| compound | space group | system | method | remark | result |
|---|---|---|---|---|---|
| Sc3Y2Ga2N7 | R3m | at 3 GPa | DFT (PBEsol) | - | orientationally averaged effective hole mass (harmonic average) 0.562 m0 |
| In$_{2}$ZnMg$_{3}$P$_{2}$N$_{8}$ | P1 | on the lattice of Mg3ZnGa2P2N8 | AM05 | - | orientationally averaged effective hole mass (harmonic average) 1.227 m0 |
| SnPb$_{3}$MgSe$_{5}$ | R3m | - | r2SCAN meta-GGA | - | orientationally averaged effective hole mass (harmonic average) 0.150 m0 |
| AlCa$_{2}$SbO$_{6}$ | Fm$\bar{3}$m | - | DFT-LDA | - | orientationally averaged effective hole mass (harmonic average) 0.919 m0 |
| hexagonal LiO | P63/mmc | +1.5% uniaxial strain along [1-100], other dimensions held | DFT (PBEsol) | doubtful | orientationally averaged effective hole mass (harmonic average) 2.340 m0 |
| AlCuF$_{4}$ | P$\bar{4}$3m | at 6 GPa | DFT-LDA | doubtful | orientationally averaged effective hole mass (harmonic average) 6.673 m0 |
| SbInF$_{6}$ | R$\bar{3}$ | -1.5% biaxial strain in the (0001) plane | DFT (PBEsol) | doubtful | orientationally averaged effective hole mass (harmonic average) 1.515 m0 |
| Na$_{3}$SiH$_{7}$ | P4/mbm | - | r2SCAN meta-GGA | - | orientationally averaged effective hole mass (harmonic average) 2.803 m0 |
| Bi$_{6}$O$_{8}$Se | R$\bar{3}$ | on the lattice of Bi6O8S | HLE16 | - | orientationally averaged effective hole mass (harmonic average) 1.719 m0 |
| Rn | P6$_{3}$/mmc | - | DFT-LDA | - | orientationally averaged effective hole mass (harmonic average) 0.819 m0 |
| Nb$_{2}$MgS$_{4}$ | Pnnm | - | r2SCAN meta-GGA | - | orientationally averaged effective hole mass (harmonic average) 0.526 m0 |
| Cs4TaNb3N8 | P-4 | - | r2SCAN meta-GGA | - | orientationally averaged effective hole mass (harmonic average) 0.643 m0 |
| CdH2 | Pbcn | - | vdW-DF3-opt2 | - | orientationally averaged effective hole mass (harmonic average) 0.417 m0 |
| Zn$_{3}$NaCsO$_{4}$ | Cm | - | DFT (PBEsol) | - | orientationally averaged effective hole mass (harmonic average) 1.133 m0 |
| Ga$_{7}$N$_{2}$P$_{2}$As$_{3}$ | Cm | - | DFT (PBEsol) | doubtful: the gap is so narrow that the bands may be inverted | orientationally averaged effective hole mass (harmonic average) 0.090 m0 |
| Cd$_{3}$MnMg$_{4}$S$_{4}$Te$_{4}$ | Cm | +4.5% uniaxial strain along [010] | r2SCAN meta-GGA | doubtful | orientationally averaged effective hole mass (harmonic average) 0.711 m0 |
| In$_{4}$HgP$_{4}$Se | R3m | - | DFT (PBEsol) | doubtful: the gap is so narrow that the bands may be inverted | orientationally averaged effective hole mass (harmonic average) 0.074 m0 |
| CaN$_{6}$ | Fddd | -3.6% biaxial strain in the (100) plane, other dimensions held | HSE06 hybrid DFT | doubtful | orientationally averaged effective hole mass (harmonic average) 4.144 m0 |
| Hg$_{2}$Pb$_{3}$MgTe$_{6}$ | C2 | - | DFT (PBEsol) | doubtful | orientationally averaged effective hole mass (harmonic average) 0.635 m0 |
| BaSrZr2O6 | Imm2 | +1% uniaxial strain along [100] | AM05 | doubtful | orientationally averaged effective hole mass (harmonic average) 2.404 m0 |
| C$_{5}$H$_{3}$Cl$_{2}$HgI$_{2}$N | C2/c | - | DFT-LDA | - | orientationally averaged effective hole mass (harmonic average) 1.323 m0 |
| Cu$_{2}$HPSe$_{4}$ | P1 | on the lattice of Cu2HPS4 | r2SCAN meta-GGA | - | orientationally averaged effective hole mass (harmonic average) 0.278 m0 |
| C2H5N3O3 | Cc | - | HSE06+D3(BJ) | doubtful | orientationally averaged effective hole mass (harmonic average) 3.392 m0 |
| Pd$_{2}$CaSrO$_{6}$ | Amm2 | -2.4% uniaxial strain along [010] | r2SCAN meta-GGA | - | orientationally averaged effective hole mass (harmonic average) 2.115 m0; elastic strain energy 6.322 meV/atom; uniaxial tensile stress (negative in compression) -6.910 GPa |